DFT results

| Crystal | Space group | System | Method | Result |
|---|---|---|---|---|
| ZnCo4O8 | C2/m | at 600 K | r²SCAN+U | lattice thermal conductivity along the a axis 6.7 W/(m K); κ_lat (b axis) 7.3 W/(m K); lattice thermal conductivity along [001] 3.0 W/(m K) |
| CaMgSn | P4/nmm | T = 300 K | r2SCAN | lattice thermal conductivity κL 4.4 W/(m K); κ_lat without phonon-isotope scattering 4.6 W/(m K); κL at 100 nm grain size 3.0 W/(m K); lattice component of thermal diffusivity 3.0 mm²/s; isochoric heat capacity Cv 1.44 MJ/(m³ K); anharmonic phonon line width in % of frequency (heat-capacity-weighted average) 1.2 |
| YAcO₂Se | P4mm | T = 300 K | r2SCAN | lattice thermal conductivity along the a axis 16 W/(m K); κ_lat (b axis) 16 W/(m K); lattice thermal conductivity along [001] 7.8 W/(m K) |
| Sr₃Cu₂Zn₂As₄ | P3̄m1 | T = 300 K | r2SCAN | lattice thermal conductivity κL 4.2 W/(m K); κ_lat without phonon-isotope scattering 4.2 W/(m K); κL at 100 nm grain size 2.9 W/(m K); lattice component of thermal diffusivity 2.4 mm²/s; isochoric heat capacity Cv 1.78 MJ/(m³ K); anharmonic phonon line width in % of frequency (heat-capacity-weighted average) 1.6 |
| ZnIn₂Se₃S | P1 | T = 600 K | r²SCAN+rVV10 | lattice thermal conductivity κL 2.5 W/(m K); κ_lat without phonon-isotope scattering 2.5 W/(m K); κL at 100 nm grain size 1.7 W/(m K); lattice component of thermal diffusivity 1.6 mm²/s; isochoric heat capacity Cv 1.57 MJ/(m³ K); anharmonic phonon line width in % of frequency (heat-capacity-weighted average) 2.9 |
| CsBe4(BO3)3 | Pnma | at 600 K | r2SCAN | lattice thermal conductivity κL 2.5 W/(m K); κ_lat without phonon-isotope scattering 2.6 W/(m K); κL at 100 nm grain size 2.3 W/(m K); lattice component of thermal diffusivity 0.81 mm²/s; isochoric heat capacity Cv 3.14 MJ/(m³ K); anharmonic phonon line width in % of frequency (heat-capacity-weighted average) 2.3 |
| DyMoO₄Cl | C2/m | T = 300 K | r2SCAN | lattice thermal conductivity κL 2.0 W/(m K); κ_lat without phonon-isotope scattering 2.0 W/(m K); κL at 100 nm grain size 1.7 W/(m K); lattice component of thermal diffusivity 1.1 mm²/s; isochoric heat capacity Cv 1.90 MJ/(m³ K); anharmonic phonon line width in % of frequency (heat-capacity-weighted average) 4.3 |
| KNdW₂O₈ | C2/m | T = 300 K | r2SCAN | lattice thermal conductivity κL 2.7 W/(m K); κ_lat without phonon-isotope scattering 2.7 W/(m K); κL at 100 nm grain size 2.0 W/(m K); lattice component of thermal diffusivity 1.2 mm²/s; isochoric heat capacity Cv 2.26 MJ/(m³ K); anharmonic phonon line width in % of frequency (heat-capacity-weighted average) 2.3 |
| B1 LuN | - | T = 600 K | r2SCAN | lattice thermal conductivity κL 14 W/(m K); κ_lat without phonon-isotope scattering 14 W/(m K); κL at 100 nm grain size 10 W/(m K); lattice component of thermal diffusivity 4.6 mm²/s; isochoric heat capacity Cv 2.96 MJ/(m³ K); anharmonic phonon line width in % of frequency (heat-capacity-weighted average) 3.0 |
| MgSiF₆ | R3̄ | T = 300 K | r2SCAN | lattice thermal conductivity along the a axis 6.9 W/(m K); κ_lat (b axis) 6.9 W/(m K); lattice thermal conductivity along [001] 9.5 W/(m K) |
| monoclinic LaSc₃(BO₃)₄ | C2/c | T = 600 K | r2SCAN | lattice thermal conductivity along the a axis 1.9 W/(m K); κ_lat (b axis) 2.3 W/(m K); lattice thermal conductivity along [001] 1.6 W/(m K) |
| MgMn₂V₂O₈ | Amm2 | T = 600 K | r²SCAN+U | lattice thermal conductivity κL 1.9 W/(m K); κ_lat without phonon-isotope scattering 1.9 W/(m K); κL at 100 nm grain size 1.7 W/(m K); lattice component of thermal diffusivity 0.62 mm²/s; isochoric heat capacity Cv 3.05 MJ/(m³ K); anharmonic phonon line width in % of frequency (heat-capacity-weighted average) 7.3 |